4H-aluminium nitride(10-10) [P6_3mc, no. 186], top layer AlN, then Al2N2
functional: r²SCAN
specific surface energy: 2.83 J/m2

cubic Laves phase TaCo2, Al in dilute solid solution
functional: r²SCAN
remark: it replaces Ta; with a chemical potential of -0.41 eV for the replaced atom
enthalpy of solution from the pure element: -0.83 eV